Simulation summary

DFT (r2SCAN) run on CuNi5Fe2 in I4/mmm finished: zz component of the Fe electric-field-gradient tensor in its principal axis system = -1.61 ×10²¹ V/m², asymmetry parameter of the electric field gradient at Fe = 0.16, zz component of the Cu electric-field-gradient tensor in its principal axis system = -1.22 ×10²¹ V/m², asymmetry parameter of the electric field gradient at Cu = 0.00, Cu quadrupolar coupling constant CQ (absolute value) = 6.46 MHz, highest Cu NQR frequency = 3.23 MHz
DFT (r2SCAN) run on Au4Y5La in P4/mmm finished: zz component of the La electric-field-gradient tensor in its principal axis system = -11.1 ×10²¹ V/m², asymmetry parameter of the electric field gradient at La = 0.00, La quadrupolar coupling constant CQ (absolute value) = 55.5 MHz, highest La NQR frequency = 11.9 MHz
DFT (r2SCAN) run on AlMo14Nb in Cmmm finished: zz component of the Nb electric-field-gradient tensor in its principal axis system = 2.66 ×10²¹ V/m², asymmetry parameter of the electric field gradient at Nb = 0.04, Nb quadrupolar coupling constant CQ (absolute value) = 20.6 MHz, highest Nb NQR frequency = 3.43 MHz, zz component of the Al electric-field-gradient tensor in its principal axis system = 0.48 ×10²¹ V/m², asymmetry parameter of the electric field gradient at Al = 0.05
DFT (r2SCAN) run on Na3Cr2USe6 in C2/m finished: zz component of the Cr electric-field-gradient tensor in its principal axis system = -0.36 ×10²¹ V/m², asymmetry parameter of the electric field gradient at Cr = 0.11, Cr quadrupolar coupling constant CQ (absolute value) = 1.30 MHz, highest Cr NQR frequency = 0.652 MHz
DFT (r2SCAN) run on Ga3Na4Ge3O12Cl in P-43n finished: zz component of the Na electric-field-gradient tensor in its principal axis system = -0.199 ×10²¹ V/m², asymmetry parameter of the electric field gradient at Na = 0.00, Na quadrupolar coupling constant CQ (absolute value) = 0.501 MHz, highest Na NQR frequency = 0.251 MHz, zz component of the Ga electric-field-gradient tensor in its principal axis system = -0.47 ×10²¹ V/m², asymmetry parameter of the electric field gradient at Ga = 0.00
DFT (r2SCAN) run on GaZn2Au2Y in P-3m1 finished: zz component of the Ga electric-field-gradient tensor in its principal axis system = -6.94 ×10²¹ V/m², asymmetry parameter of the electric field gradient at Ga = 0.00, Ga quadrupolar coupling constant CQ (absolute value) = 28.7 MHz, highest Ga NQR frequency = 14.3 MHz
r²SCAN+U run on Am3Mn4YO12 in Pm finished: zz component of the Y electric-field-gradient tensor in its principal axis system = -6.84 ×10²¹ V/m², asymmetry parameter of the electric field gradient at Y = 0.73
DFT (r2SCAN) run on InPd3Zr2 in P-3m1 finished: zz component of the In electric-field-gradient tensor in its principal axis system = -0.33 ×10²¹ V/m², asymmetry parameter of the electric field gradient at In = 0.00, In quadrupolar coupling constant CQ (absolute value) = 6.07 MHz, highest In NQR frequency = 1.01 MHz
DFT (r2SCAN) run on Nb8LiO14 in Pbam finished: zz component of the Li electric-field-gradient tensor in its principal axis system = -0.06 ×10²¹ V/m², asymmetry parameter of the electric field gradient at Li = 0.20, Li quadrupolar coupling constant CQ (absolute value) = 0.061 MHz, highest Li NQR frequency = 0.031 MHz
r²SCAN+U run on VTlCs2OF5 in I4mm finished: zz component of the Cs electric-field-gradient tensor in its principal axis system = -1.04 ×10²¹ V/m², asymmetry parameter of the electric field gradient at Cs = 0.49, Cs quadrupolar coupling constant CQ (absolute value) = 0.086 MHz, highest Cs NQR frequency = 0.018 MHz, zz component of the Tl electric-field-gradient tensor in its principal axis system = -4.06 ×10²¹ V/m², asymmetry parameter of the electric field gradient at Tl = 0.00
DFT (r2SCAN) run on SnRu5Ta2B2 in P4/mbm finished: zz component of the Ta electric-field-gradient tensor in its principal axis system = 14.3 ×10²¹ V/m², asymmetry parameter of the electric field gradient at Ta = 0.86, Ta quadrupolar coupling constant CQ (absolute value) = 1096 MHz, highest Ta NQR frequency = 216 MHz, zz component of the Sn electric-field-gradient tensor in its principal axis system = 8.15 ×10²¹ V/m², asymmetry parameter of the electric field gradient at Sn = 0.00
DFT (r2SCAN) run on Sn2AlPd8 in Immm finished: zz component of the Al electric-field-gradient tensor in its principal axis system = -0.50 ×10²¹ V/m², asymmetry parameter of the electric field gradient at Al = 0.29, Al quadrupolar coupling constant CQ (absolute value) = 1.76 MHz, highest Al NQR frequency = 0.519 MHz, zz component of the Sn electric-field-gradient tensor in its principal axis system = -4.19 ×10²¹ V/m², asymmetry parameter of the electric field gradient at Sn = 0.02
DFT (r2SCAN) run on Rh5Ru in P4/mmm finished: zz component of the Ru electric-field-gradient tensor in its principal axis system = -0.94 ×10²¹ V/m², asymmetry parameter of the electric field gradient at Ru = 0.00, Ru quadrupolar coupling constant CQ (absolute value) = 10.4 MHz, highest Ru NQR frequency = 3.13 MHz
DFT (r2SCAN) run on Ga4InAg4 in P42/nmc finished: zz component of the Ga electric-field-gradient tensor in its principal axis system = -3.48 ×10²¹ V/m², asymmetry parameter of the electric field gradient at Ga = 0.09, Ga quadrupolar coupling constant CQ (absolute value) = 14.4 MHz, highest Ga NQR frequency = 7.20 MHz
r²SCAN+U run on NaCePuCl6 in P42nm finished: zz component of the Na electric-field-gradient tensor in its principal axis system = -0.125 ×10²¹ V/m², asymmetry parameter of the electric field gradient at Na = 0.53, Na quadrupolar coupling constant CQ (absolute value) = 0.316 MHz, highest Na NQR frequency = 0.165 MHz
DFT (r2SCAN) run on In2La5Si in Pbam finished: zz component of the In electric-field-gradient tensor in its principal axis system = 6.10 ×10²¹ V/m², asymmetry parameter of the electric field gradient at In = 0.59, In quadrupolar coupling constant CQ (absolute value) = 114 MHz, highest In NQR frequency = 18.4 MHz, zz component of the Si electric-field-gradient tensor in its principal axis system = 2.25 ×10²¹ V/m², asymmetry parameter of the electric field gradient at Si = 0.52
DFT (r2SCAN) run on AlTiSc4 in Cmmm finished: zz component of the Ti electric-field-gradient tensor in its principal axis system = -2.51 ×10²¹ V/m², asymmetry parameter of the electric field gradient at Ti = 0.11, Ti quadrupolar coupling constant CQ (absolute value) = 15.0 MHz, highest Ti NQR frequency = 3.21 MHz, zz component of the Al electric-field-gradient tensor in its principal axis system = 0.27 ×10²¹ V/m², asymmetry parameter of the electric field gradient at Al = 0.70
DFT (r2SCAN) run on CoLaBN in P4/nmm finished: zz component of the N electric-field-gradient tensor in its principal axis system = 0.23 ×10²¹ V/m², asymmetry parameter of the electric field gradient at N = 0.00, N quadrupolar coupling constant CQ (absolute value) = 0.115 MHz, highest N NQR frequency = 0.087 MHz
DFT (r2SCAN) run on InMg2Y8 in C2/m finished: zz component of the Mg electric-field-gradient tensor in its principal axis system = 0.37 ×10²¹ V/m², asymmetry parameter of the electric field gradient at Mg = 0.40, Mg quadrupolar coupling constant CQ (absolute value) = 1.76 MHz, highest Mg NQR frequency = 0.512 MHz, zz component of the In electric-field-gradient tensor in its principal axis system = -3.85 ×10²¹ V/m², asymmetry parameter of the electric field gradient at In = 0.33
r²SCAN+rVV10 run on RbK3Cu2P2 in Pm finished: zz component of the Rb electric-field-gradient tensor in its principal axis system = -4.19 ×10²¹ V/m², asymmetry parameter of the electric field gradient at Rb = 0.32, Rb quadrupolar coupling constant CQ (absolute value) = 13.5 MHz, highest Rb NQR frequency = 6.87 MHz, zz component of the Cu electric-field-gradient tensor in its principal axis system = -10.2 ×10²¹ V/m², asymmetry parameter of the electric field gradient at Cu = 0.02
r²SCAN+rVV10 run on CdYCsTe3 in Cmcm finished: zz component of the Cd electric-field-gradient tensor in its principal axis system = -5.03 ×10²¹ V/m², asymmetry parameter of the electric field gradient at Cd = 0.41
r²SCAN+rVV10 run on Cs2Se in Fdd2 finished: zz component of the Cs electric-field-gradient tensor in its principal axis system = -7.42 ×10²¹ V/m², asymmetry parameter of the electric field gradient at Cs = 0.98, Cs quadrupolar coupling constant CQ (absolute value) = 0.615 MHz, highest Cs NQR frequency = 0.118 MHz, zz component of the Se electric-field-gradient tensor in its principal axis system = 2.27 ×10²¹ V/m², asymmetry parameter of the electric field gradient at Se = 0.09
DFT (r2SCAN) run on Ga3PdNa3O8 in R-3m finished: zz component of the Na electric-field-gradient tensor in its principal axis system = -1.10 ×10²¹ V/m², asymmetry parameter of the electric field gradient at Na = 0.42, Na quadrupolar coupling constant CQ (absolute value) = 2.78 MHz, highest Na NQR frequency = 1.43 MHz, zz component of the Ga electric-field-gradient tensor in its principal axis system = 2.94 ×10²¹ V/m², asymmetry parameter of the electric field gradient at Ga = 0.12
r²SCAN+rVV10 run on Cu2LiKCl4 in I222 finished: zz component of the Cl electric-field-gradient tensor in its principal axis system = 9.17 ×10²¹ V/m², asymmetry parameter of the electric field gradient at Cl = 0.15, Cl quadrupolar coupling constant CQ (absolute value) = 18.1 MHz, highest Cl NQR frequency = 9.09 MHz
DFT (r2SCAN) run on NbTi2Sb2 in Cmc21 finished: zz component of the Nb electric-field-gradient tensor in its principal axis system = -2.14 ×10²¹ V/m², asymmetry parameter of the electric field gradient at Nb = 0.54, Nb quadrupolar coupling constant CQ (absolute value) = 16.6 MHz, highest Nb NQR frequency = 2.70 MHz
r²SCAN+rVV10 run on C20H28N2O10 in P-1 finished: zz component of the N electric-field-gradient tensor in its principal axis system = -6.32 ×10²¹ V/m², asymmetry parameter of the electric field gradient at N = 0.30, N quadrupolar coupling constant CQ (absolute value) = 3.12 MHz, highest N NQR frequency = 2.58 MHz
DFT (r2SCAN) run on Bi2ZnSnO6 in P21/c finished: zz component of the Bi electric-field-gradient tensor in its principal axis system = -12.0 ×10²¹ V/m², asymmetry parameter of the electric field gradient at Bi = 0.77, Bi quadrupolar coupling constant CQ (absolute value) = 122 MHz, highest Bi NQR frequency = 19.3 MHz, zz component of the Zn electric-field-gradient tensor in its principal axis system = -2.28 ×10²¹ V/m², asymmetry parameter of the electric field gradient at Zn = 0.73
r²SCAN+rVV10 run on TiBeCs2Te4 in Fddd finished: zz component of the Te electric-field-gradient tensor in its principal axis system = 14.8 ×10²¹ V/m², asymmetry parameter of the electric field gradient at Te = 0.11
DFT (r2SCAN) run on IrTiBa4O8 in Cmmm finished: zz component of the Ti electric-field-gradient tensor in its principal axis system = -4.78 ×10²¹ V/m², asymmetry parameter of the electric field gradient at Ti = 0.03, Ti quadrupolar coupling constant CQ (absolute value) = 28.6 MHz, highest Ti NQR frequency = 6.12 MHz
DFT (r2SCAN) run on PdV3N in Cmcm finished: zz component of the N electric-field-gradient tensor in its principal axis system = 0.89 ×10²¹ V/m², asymmetry parameter of the electric field gradient at N = 0.23, N quadrupolar coupling constant CQ (absolute value) = 0.441 MHz, highest N NQR frequency = 0.356 MHz
DFT (r2SCAN) run on RuFe4Ta5 in P4/mmm finished: zz component of the Ru electric-field-gradient tensor in its principal axis system = -0.80 ×10²¹ V/m², asymmetry parameter of the electric field gradient at Ru = 0.00, Ru quadrupolar coupling constant CQ (absolute value) = 8.89 MHz, highest Ru NQR frequency = 2.67 MHz
DFT (r2SCAN) run on Al2Y3La in Pmc21 finished: zz component of the La electric-field-gradient tensor in its principal axis system = 17.5 ×10²¹ V/m², asymmetry parameter of the electric field gradient at La = 0.19, La quadrupolar coupling constant CQ (absolute value) = 87.4 MHz, highest La NQR frequency = 18.7 MHz